When a neutral As-on-Sb antisite (site 1 of 3) in Al8P3As2Sb3 in P3m1 (48-atom cell, from the pure elements) is calculated with DFT-PBE, the energy of formation is -0.9 eV.
We ran DFT-PBE on a neutral O vacancy (next to 1 O, 2 Si and 1 Sn) in SnGeSi2O8 in Cmmm (24-atom cell, from the pure elements) and found that its energy of formation is 3.4 eV.